DFT results

With r2SCAN, we obtain for Ta₃Rh₅ (Cmmm) (+1.6% biaxial strain in the (001) plane) a lowest zone-center optical phonon frequency (negative if imaginary) of 101.2 cm^-1.
Calculations on RbKPdC₂ (P3m1) with HSE06 yield a lowest zone-center optical phonon frequency (negative if imaginary) of 44.10 cm^-1.